First-principles data

SnO, In substituting for Sn in a sheet, 25% In by revPBE+D3(BJ) (remark: doubtful: the average over energy may be far from the value at the Fermi level itself, and can even change the other way) -> mean density of states in a window of roughly ±0.4 eV centred on EF 0.353 states/eV per atom
MoSnS4 (#8), 2D form, 2-layer by PBE+D3(BJ) -> cleavage energy Ecl 0.48 J/m2